bare amorphous InGaZnO4, C atom (in a molecule with no bond to the surface; bonded to 3 H and Si; C-Si 1.90 Å) of intact adsorbed SiMe4, coverage 0.86 per nm²; r2SCAN+rVV10 (remark: one small patch, and a learned potential made the glass); length of the shortest carbon–hydrogen bond: 1.09 Å; maximum bond distance r_max(C–H): 1.10 Å; height above the topmost non-hydrogen atom of the adsorbate-free surface: 0.5 Å
non-crystalline Ga-Zn oxide of metal composition Ga:Zn = 1:1, O atom (bonded to 1 Ga and 2 Zn; 2.74 Å from the defect) at an O vacancy (charge 0; the missing O was bonded to 1 Ga and 2 Zn; nearest metals Ga at 1.5 Å, Zn at 1.6 Å, Zn at 1.8 Å, Zn at 2.9 Å and Zn at 3.8 Å); LAK on r2SCAN geometries (remark: such values missed their lab check; a learned potential made the glass); ¹⁷O QCC (C_Q): 4.60 MHz
extra H atom at an interstitial site near the amorphous Y2O3/amorphous SiO2 interface, on the a-Y2O3 side, 3.7 Å from interface 1, bonds: 1 O at charge +1, 3 Y at charge -1, Fermi level at the valence band maximum of a-Y2O3, chemical potential from H2 molecules; HISS (remark: one site in one model; includes a wider rearrangement of the stack; the H stays a proton, with its electrons on the stack's own atoms; not checked against measurements); defect formation energy in charge state 0: 1.77 eV
bilayer of α-In2Se3-type Al2Se3 (fourfold side down) with its upper layer shifted 5/12 of the cell's long diagonal from AbBcA AbBcA stacking, sites lettered from the bottom, anions in capitals, AbBcA BcCaB is at 1/3; r2SCAN+rVV10 (remark: not checked against measurements; rough, as the gap is nearly or fully closed); ΔE vs. AbBcA BcCaB stacking: 8.11 meV per unit cell; perpendicular distance between facing atomic planes of neighbouring layers: 3.388 Å; dipole potential step (upper vacuum relative to lower vacuum): -3814.4 mV
polar Pca2₁ HfO2 with anion-site N at 3.12% and charge-compensating O vacancies at 1.56% of the O sites, (111) orientation, 0% equibiaxial strain, Hf32O61N2 simulation cell, homogeneous switching through the tetragonal (T) phase; DFT (LDA) (remark: not checked against measurements); polarization switching barrier: 63.9 meV per formula unit; ΔE between final and initial polarization states, E_final − E_initial, with dopants kept on their original sites: 14.7 meV per formula unit; spontaneous polarisation along c, taken as half the switched charge: 52.6 μC cm⁻²
HfSiO4 (space group I41/amd), vacancy of Si, charge +2, spin 2, about Cs symmetry, nucleus: Si with 5 O at 1.65 to 1.86 Å, part of the defect, 3.28 Å from the atom with the most spin; DFT-HSE06 (remark: a lower, rearranged state exists; the state is in doubt); integrated spin magnetization in the atom's Voronoi volume: -0.025 electrons; s-orbital spin population in the atom's PAW sphere: -0.005 electrons; site-projected net spin of p character (PAW sphere): -0.014 electrons; d-orbital spin population in the atom's PAW sphere: -0.007 electrons
C on Si's site with added H near the interface of SiO2 on Si0.75Ge0.25(001) strained to Si, at a depth of 3.5 Å in the Si0.75Ge0.25 from interface 1; DFT-HSE06 (remark: one site in one model; not checked against measurements); binding energy of H relative to an interstitial H 8.3 Å into the Si0.75Ge0.25, E_F at the VBM of Si0.75Ge0.25 (positive = bound): 0.85 eV; energy to release H into an interstitial site 8.3 Å into Si0.75Ge0.25, Fermi level mid-gap in Si0.75Ge0.25: 1.30 eV; binding energy of H (positive for bound) referenced to the H interstitial 8.3 Å deep in Si0.75Ge0.25, E_F at the conduction-band minimum of Si0.75Ge0.25: 1.13 eV
non-crystalline In-Zn oxide of metal composition In:Zn = 5:1, O atom (bonded to 4 In; 3.71 Å from the defect) at interstitial H (charge -1; as H on metal; nearest metals In at 1.8 Å, In at 2.3 Å, In at 2.4 Å, In at 3.6 Å and In at 3.7 Å); DFT-r2SCAN (remark: not checked against measurements; a learned potential made the glass; usually not the lowest form at this charge; includes a lasting rearrangement of the glass; without the cell's charged background, about 0.2 eV higher per unit of positive charge; with the core hole its sign may differ); initial-state contribution to the O 1s binding energy shift from the average over O atoms in the defect-free film: 0.25 eV; initial-state O 1s core-level binding energy shift relative to the same atom in the defect-free structure: 0.26 eV
indium phosphide (InP), tin substitutional on indium paired with the phosphorus vacancy, charge +1, spin 1/2, about Cs symmetry, nucleus: In with 4 P at 2.55 to 2.58 Å, 4.22 Å from the atom with the most spin, mean of 2 alike; r2SCAN on HSE06 geometries (remark: this charge is never the stable one); integrated spin magnetization in the atom's Voronoi volume: 0.012 electrons
Zn2SnO4 (P4122) doped with 3.1×10^21 cm^-3 Cl on O sites (6.25% substitution), periodic array of neutral dopants, site beside 3 Zn and 1 Sn, at the undoped r2SCAN lattice, no spin-orbit coupling; HSE06 on r2SCAN geometries (remark: not checked against measurements); band velocity at the Fermi surface normalized to the undoped band's (corrected for the dopant array's band folding): 0.99; fraction of spectral weight remaining in the unfolded band at the Fermi surface (FS): 89 %; chlorine admixture in the band at the Fermi energy: 3.8 %; projected weight of the undoped band on the atom to be replaced, at the Fermi surface: 3.4 %
Ge DB with Ge_2O backbonding near the HfO2/Ge(001) interface, 0.4 Å into the Ge from interface 2, the lower (001) face of Ge against HfO2, total charge 0, reaction: Ge-H + H2O → Ge-OH + H2; DFT-r2SCAN (remark: one path at one site in one model; an end point may not be fully relaxed; may include a change elsewhere in the stack; the path dips below its start; not checked against measurements); energy of the reaction's starting structure, taking the isolated uncharged passivated site plus H2O in vacuum as zero: -0.01 eV
heavily doped InGaZnO4 (R3m) in which 1.4×10²¹ arsenic atoms per cm³ replace 11.1% of the indium atoms, gallium and zinc occupying different crystal layers, neutral dopant superlattice, r2SCAN cell parameters of the undoped host, site symmetry m (C_s), SOC excluded; HSE06 on r2SCAN geometries (remark: not checked against measurements; another form is close in energy, and other methods may prefer it); calculated mean energy of the As s level in the gap above the valence band edge: 1.24 eV; calculated As s in-gap band minimum above the valence-band edge: 1.20 eV; calculated upper edge of the As s impurity band in the gap, above the VBM: 1.28 eV; occupancy of the As s gap level: 100 %; share on As of the As s level in the gap: 26 %